Calculated properties

With DFT (r2SCAN), we obtain for SrMgAg2Al [I-4m2] a nearest-neighbour bond length d(Ag–Al) of 2.72 Å, a nearest-neighbour bond length d(Mg–Ag) of 2.72 Å and a nearest-neighbour bond length d(Sr–Ag) of 3.43 Å. Calculations on Ni6AlGe [P4/mmm] with DFT (r2SCAN) (remark: metallic, and in good metals electrons carry most of the heat) yield a K/G of 2.00, a longitudinal sound velocity v_L of 6.39 km s⁻¹, a shear wave velocity of 3.50 km s⁻¹, an average sound velocity of 3.90 km s⁻¹, a T_Debye of 522 K and a κ_min of 1.5 W/m-K. With r2SCAN + spin-orbit coupling, we obtain for TiKCsSeS2 [C2/m, monoclinic] a spin-orbit-induced spin splitting in the valence band of 0.00 meV, a spin-splitting coefficient α_VB of 0.00 eV Å, a spin splitting of the conduction band of 0.00 meV and a SOC-induced spin-splitting parameter α (conduction band) of 0.00 eV Å. With r2SCAN + spin-orbit coupling, we obtain for AgCuRb2H4 [Fddd, orthorhombic] a spin-orbit-induced spin splitting in the valence band of 0.00 meV, a spin-splitting coefficient α_VB of 0.00 eV Å, a spin splitting of the conduction band of 0.00 meV and a SOC-induced spin-splitting parameter α (conduction band) of 0.00 eV Å. With DFT (r2SCAN), we obtain for PtTl3K3O8 [R-3m, rhombohedral] an elastic constant C11 of 157 GPa, an elastic constant C12 of 77.2 GPa, an elastic constant C13 of 40.5 GPa, an elastic constant C33 of 110 GPa, an elastic constant C44 of 27.7 GPa and an elastic constant C14 of 0.1 GPa. With DFT (r2SCAN), we obtain for Sn2PdRuSr [P4/nmm, tetragonal] a N_4d(E_F) of Sr in states/(eV·Sr atom) of 0.34, a N_4d(E_F) of Ru in states/(eV·Ru atom) of 0.89, a N_4d(E_F) of Pd in states/(eV·Pd atom) of 0.26, a N_5s(E_F) of Sn in states/(eV·Sn atom) of 0.059 and a N_5p(E_F) of Sn in states/(eV·Sn atom) of 0.45. With DFT (r2SCAN), we obtain for CsCu4Se3 [P4/mmm] an optical absorption per unit volume of a small spherical particle in water between 400 and 700 nm of 5.8 μm²/μm³ and an optical absorption per unit volume of a small spherical particle in water between 700 and 1350 nm of 5.8 μm²/μm³. Calculations on Sc3Ru2PdSn3 [P-62m] with DFT (r2SCAN) yield an average Bader volume per Sc atom of 11.1 Å³, an average Bader volume per Ru atom of 24.3 Å³, an average Bader volume per Pd atom of 20.4 Å³ and an average Bader volume per Sn atom of 22.3 Å³.